Computed values

HSE gives a neutral Zn_Pd center in intermetallic Ti2PdCu2Zn2 in No. 166 (28-atom cell, from the pure elements) (remark: doubtful: it includes the strain energy of another functional's geometry) an E_f of 0.90 eV.
BEEF-vdW gives a (100)-oriented intermetallic Ti2Bi surface in No. 139 (4.1 Å film) an electronic density of states near the Fermi level (within about 0.2 eV) of 1.999 states/eV per atom.
GGA-PBEsol gives the tantalum niobium tungsten carbide Ta2NbWC3 in No. 160 a lowest zone-center optical phonon frequency (negative if imaginary) of 70.78 cm⁻¹.
HSE03 predicts that the (11-20) surface of BaSrPt in P3m1 (8.8 Å film) has a calculated E_gap of 0.00 eV.